Calculated properties

- SrNi4Si [C2/m]: r2SCAN meta-GGA ρ_calc 6.30 g/cm³, E_compound − E_competing phases 138 meV atom⁻¹, energy of cohesion 4.38 eV/atom, DOS at EF 0.61 per eV per atom
- Zr3MoN6 [Cmcm]: r2SCAN meta-GGA ρ_calc 5.57 g/cm³, E_compound − E_competing phases 371 meV atom⁻¹, energy of cohesion 6.17 eV/atom, DOS at EF 0.11 per eV per atom
- Y2Si5 [R-3m]: r2SCAN meta-GGA ρ_calc 3.84 g/cm³, E_compound − E_competing phases 132 meV atom⁻¹, energy of cohesion 4.93 eV/atom, DOS at EF 0.45 per eV per atom
- NiCr2ZrO6 [P2/c]: r2SCAN+U largest atomic magnetic moment 2.40 μB, magnetic polarization J 0.00 T, min(E_non-FM) − EFM -36 meV per magnetic atom
- BaMo2O7 [P-1], no spin: r2SCAN meta-GGA ρ_calc 4.77 g/cm³, energy of cohesion 5.79 eV/atom
- YMoSe3 [P-1]: r2SCAN+rVV10 ρ_calc 6.12 g/cm³, E_compound − E_competing phases 153 meV atom⁻¹, energy of cohesion 4.97 eV/atom, DOS at EF 0.21 per eV per atom
- La5Ti4RuO18 [R3]: r2SCANh largest atomic magnetic moment 1.53 μB, magnetic polarization J 0.00 T
- ZnAl3O5 [C2/m]: r2SCAN meta-GGA V/N 10.1 A^3/atom
- BeSiB2N4 [Pc]: r2SCAN meta-GGA V/N 7.0 A^3/atom
- ZnGa2S4(121) surface [Imma]: r2SCAN meta-GGA surface energy 0.03 J m-2
- Zr3O5(O2) [P21/c]: r2SCAN+rVV10 ρ_calc 5.90 g/cm³, E_compound − E_competing phases 131 meV atom⁻¹, energy of cohesion 7.09 eV/atom
- ReCoB [Pnma], (210) surface, no spin: r2SCAN meta-GGA surface energy 2.91 J m-2